Computed values

Calculations on the Ta(CH3O)4(HCHO)···NH3 product complex formed by gas-phase abstraction from Ta(CH3O)5 by NH2 (in the doublet electronic state) with r2SCAN-D4//ωB97X-D3(BJ) (remark: not checked against measurements) yield a relative enthalpy at 298 K (vs. separated reactants) of -132.7 kJ mol⁻¹.
Calculations on gaseous MnCp(C2H4)(CO)2⁺ (doublet, cation of: dicarbonyl(cyclopentadienyl)(ethylene)manganese) with ωB97M-V//ωB97X-D3(BJ) yield an electronic spin-state splitting E(S=5/2) − E(S=1/2) of 0.59 eV.
Calculations on β-Si3N4(0001) with 6.0 OH and 6.0 NH per nm², after replacing 4.0 OH per nm² by Br (1.50 nm² supercell) with r2SCAN+rVV10 (remark: the starting surface has a lower form) yield an avg. Bader partial charge, added Br on 1 Si of -0.73 e and a mean Br-Si bond length for added bromine bonded to 1 Si of 2.247 angstrom.
Calculations on H interstitial defect in the vicinity of the orthorhombic HfO2(100)/a-Al2O3 interface (d = 3.6 Å from interface 1 into a-Al2O3, bonding: 1 O (q = +1), 2 Al (q = -1)) with TASK (remark: one site in one model; shallow levels aren't counted; includes a wider rearrangement of the stack) yield a q_stable at EF = E_VBM of orthorhombic HfO2 of 1 e and a stable charge q for EF at the CBM of orthorhombic HfO2 of -1 e.
Calculations on an O atom (bonded to 1 In, 1 Ga and 2 Zn; to 1 Ga and 2 Zn without the defect; 3.76 Å from the defect) at an O vacancy holding one H (charge -1; as H on metal; the missing O was bonded to 1 In, 1 Ga and 2 Zn; nearest metals Ga at 1.8 Å, Zn at 1.8 Å, In at 2.4 Å, Zn at 2.4 Å and Ga at 2.6 Å) in a-InGaZnO (In:Ga:Zn = 3:2:1) with r²SCAN (remark: such values missed their lab check; a learned potential made the glass; it may ionize in a larger cell; metals trap two of the electrons, and in HSE06 such forms are almost never as stable as charge +1) yield an oxygen-17 quadrupolar coupling C_Q of 4.03 MHz and an asymmetry parameter of the nuclear quadrupole interaction of 0.68.
With optB88-vdW//rev-vdW-DF2, we obtain for the reaction HI* → H* + I* on Ni/Si-terminated NiSi(111) precovered with 6.0 I per nm² (1.16 nm² cell) (remark: the same calculation in rev-vdW-DF2 missed its lab check on clean surfaces' barriers; an adsorbed state may be short-lived) a forward activation barrier from the adsorbed reactant of 0.81 eV.
Calculations on the N_P–v_P center in InP (charge +1, C1 symmetry, local vibrational mode: the highest of 3, mainly a stretch of In-N) with HSE06 at r2SCAN's lattice (remark: the structure may be metastable in r2SCAN) yield an ω_harm (64-site cell, 1 k-point) of 502 cm^-1.
Calculations on the reaction AlH* → Al* + H* on Al/Cu-terminated θ-CuAl2(101) with optB88-vdW//rev-vdW-DF2 (remark: the same calculation in rev-vdW-DF2 missed its lab check) yield a forward activation barrier from the adsorbed reactant of 0.29 eV.
With RPBE//rev-vdW-DF2, we obtain for Si2H6 adsorbed on Si-terminated IrSi(011) (axes b < a < c) precovered with 4.4 PF3 per nm² (supercell area of 1.57 nm²) (remark: the same calculation in rev-vdW-DF2 missed its lab check on clean surfaces; an adsorbed state may be short-lived; it may split as it lands; it binds differently on the clean surface) a shift in adsorption energy vs. the clean surface (positive if weaker) of -0.13 eV.
With r2SCAN on HSE06 geometries, we obtain for Ru_Al in AlN (charge -1, spin 1, about C3v symmetry, nucleus: Al with 4 N at 1.85 to 1.92 Å, 2.92 Å from the atom with the most spin, mean of 3 alike) (remark: the ground state is unsure) a Voronoi atomic spin population ρ of 0.001 electrons.
With transition-state theory with Eckart tunneling on PBE0-D3(BJ)//ωB97X-D3(BJ), we obtain for gas-phase ligand exchange between TaF5 and GeH4 to form TaHF4 and GeH3F (remark: not checked against measurements) a log10 k_HPL at 100 °C (k in cm³/molecule/s) of -26.6, a log10 k_HPL at 200 °C (k in cm³/molecule/s) of -23.6, a log10 k_HPL at 300 °C (k in cm³/molecule/s) of -21.7 and a log10 k_HPL at 400 °C (k in cm³/molecule/s) of -20.3.
Calculations on Ir_B in Al7BN8 (Cm) (atomically ordered alloy) with r²SCAN (remark: the spin is unsure) yield a m_loc(Ir), q = 0, PAW-sphere projection of 1.20 Bohr magnetons and a m_loc(Ir), q = -3, PAW-sphere projection of 0.63 Bohr magnetons.
With rev-vdW-DF2, we obtain for an ordered monolayer of the carboxylic acid C12H22O2 (R-COOH → RCOO* + H*, R = undec-10-enyl, H* on a surface anion) on bare GaN(10-10) (4.06 molecules per nm², 2 per cell) (remark: not checked against measurements) an average reaction energy per adsorbate (uncoated surface and gas as reference, negative = favourable) of -3.84 eV and an area-normalised energy of reaction between the uncoated substrate and the vapour (negative when exothermic) of -15.6 eV/nm².
Calculations on Co(EtCp)2 → NH3 thermal ALD of Co on Co(0001) (doses: 10 Pa for 2 s then 100 Pa for 10 s, with 5 s purges) with a mean-field microkinetic model on RPBE//rev-vdW-DF2 (worse than guessing on published processes) (remark: this model missed its lab check; the model has no sink for the precursor's carbon, so any that stays limits growth; saturation is unsure, as dense layers rebuild the surface; no growth of Co; that may be false, as this functional puts deposition too far uphill) yield a net Co growth per cycle at 100 °C of 0.00 atoms/nm², a net Co growth per cycle at 200 °C of 0.00 atoms/nm², a net Co growth per cycle at 300 °C of 0.00 atoms/nm² and a net Co growth per cycle at 400 °C of 0.00 atoms/nm².
Calculations on a S adatom on Au(100) with r2SCAN+rVV10 (remark: not checked against measurements) yield an adsorption energy relative to the free atom (negative = bound) of -3.913 eV.
Calculations on an O atom (bonded to 2 In, 1 Ga and 1 Zn at 1.92 to 2.36 Å) in a-InGaZnO (In:Ga:Zn = 2:3:1) (defect-free, melt-quenched sample 6) with LAK on r2SCAN geometries (remark: such values missed their lab check; a learned potential made the glass; the sign means little, as η is near 1) yield an oxygen-17 quadrupolar coupling C_Q of 1.33 MHz.
With r2SCAN-D4//ωB97X-D3(BJ), we obtain for gas-phase ligand exchange between TiBr4 and Ga(CH3)3 to form Ti(CH3)Br3 and Ga(CH3)2Br (remark: not checked against measurements) a 298 K enthalpy of the transition structure for elementary step 1 of 2 on the singlet PES relative to infinitely separated reactants of 3.6 kJ mol⁻¹.
With r²SCAN, we obtain for an O atom (of a hydroxyl; neighbours In at 2.08 Å (which has 3 O), In at 2.21 Å (6 O), In at 2.43 Å (5 O); H at 1.017 Å; 1.02 Å from the defect) at interstitial H (charge -1; as a hydroxyl; nearest metals In at 2.6 Å, In at 2.6 Å, In at 2.7 Å, In at 2.8 Å and In at 3.1 Å) in a-InGaZnO (In:Ga:Zn = 10:1:1) (remark: such values missed their lab check; a learned potential made the glass; it may ionize in a larger cell; metals trap two of the electrons, and in HSE06 such forms are almost never as stable as charge +1) an oxygen-17 quadrupolar coupling C_Q of -3.96 MHz and an asymmetry parameter of the nuclear quadrupole interaction of 0.38.
Calculations on oxygen vacancy near the a-ZrO2/a-Al2O3 interface (1.9 Å from interface 1 on the amorphous Al2O3 side) with HSE06 (remark: one site in one model; the glass itself may hold the carrier; includes a wider rearrangement of the stack; a lower structure may be missing; this method missed its lab check) yield a (+2/0) charge transition level above the VBM of amorphous ZrO2 of 4.50 eV.
Calculations on a Ga atom (bonded to 4 O; to 5 O without the defect; 2.88 Å from the defect) at an O vacancy holding two H (charge +2; as one H on metal and a hydroxyl; the missing O was bonded to 3 Ga; nearest metals Ga at 1.7 Å, Ga at 2.1 Å, Ga at 2.9 Å, Ga at 3.3 Å and Ga at 3.4 Å) in amorphous Ga2O3 with LAK on r2SCAN geometries (remark: such values missed their lab check; a learned potential made the glass; the sign means little, as η is near 1) yield a ⁷¹Ga quadrupole coupling constant (C_Q) of 28.3 MHz.
Calculations on a short-circuited W(110)/HfO2(001)/W(110) capacitor with a polar Pca2_1 film (8 cation planes thick, bcc W strained to fit the film, abrupt single-domain model, polarization counted from cubic fluorite, with 1 O added for each outermost cation at its top interface, at the bottom electrode) with PBEsol with a finer k-mesh on r2SCAN+rVV10 geometries (remark: the same calculation in r2SCAN+rVV10 missed its lab check; includes any change in the interface's bonding) yield an electron barrier with polarization pointing away from the electrode minus that with it pointing toward the electrode of -0.52 eV.
Calculations on the reaction N2H4* → NH2NH* + H* on Rh(111) precovered with 3.0 PF3 per nm² (1.01 nm² cell) with optB88-vdW//rev-vdW-DF2 (remark: the same calculation in rev-vdW-DF2 missed its lab check on clean surfaces' barriers; any barrier to entering the layer is left out) yield a transition-state energy referenced to the vapor-phase reactant of -0.82 eV.
Calculations on Cd on Si's site in diamond cubic Si (Fd-3m) (net spin 2 μB at charge 0 and 1 μB at charge -1) with r²SCAN (remark: the spin is unsure; this method missed its lab check) yield an acceptor ionization energy (0/-1) of 0.34 eV and a (0/-1) acceptor level below the conduction band of 0.43 eV. Experiment gives Si (Fd-3m) a defect level above the valence band of 0.5 eV (for Cd, acceptor, substitutional) and a defect level below the conduction band of 0.45 eV (for Cd, acceptor).
With RPBE, we obtain for the H_i–v_Cu center in CuAl (C2/m) (Cu vacancy at the 4i site, nearest neighbor Al at 2.38 Å, β = 125°) (remark: not checked against measurements) a relative formation energy of H (most stable site = 0) under extreme Cu-rich conditions, at which a native defect forms at no energy cost of 0.22 eV, a relative formation energy of H (most stable site = 0) under extreme Al-rich conditions, at which a native defect forms at no energy cost of 0.03 eV and an E_f − E_f,min for H sites at mid-range chemical potentials of 0.03 eV.